Cs2S3 (Cmc2_1, #36) | the study of doping limits (r2SCAN+rVV10, against HSE06's band edges) | p-type doping limit above the valence-band top: -0.37 eV
zincite (ZnO) | the study of doping limits (r2SCAN, against HSE06's band edges) | p-type doping limit above the valence-band top: 0.02 eV | n-type doping limit below the conduction-band bottom: -1.87 eV